First-principles data

## AuCuSn₂, (010) film, ~11 Å thick ({0001} of the parent hexagonal lattice), outermost Sn replaced by Pb
r2SCAN results
work function: 4.2 eV

## hcp copper(0001) surface, 10.6 Å thick film
rSCAN results
work function: 4.9 eV
experiment: Cu (Fm-3m): work function = 4.5 eV (approximate)